Simulation summary

LDA+SOC gives SnSi3Ge4 (space group P-43m) (remark: doubtful: it includes the strain energy of another functional's geometry) an energy of mixing from SiGe and SnGe in the F-43m structure of 35.29 meV/atom.
WC predicts that tetragonal SnSiGe2 (space group P-4m2, No. 115) (remark: doubtful: it includes the strain energy of another functional's geometry) has an energy of mixing from SiGe and SnGe in the F-43m structure of 42.65 meV/atom.